Computed values

Al(CH2CHCH2)(C2H5) adsorbed on Al/Ir-terminated IrAl(110)
functional: RPBE//rev-vdW-DF2
remark: the same calculation in rev-vdW-DF2 missed its lab check
formation energy (against Al(s), CH4(g) and H2(g)): 3.63 eV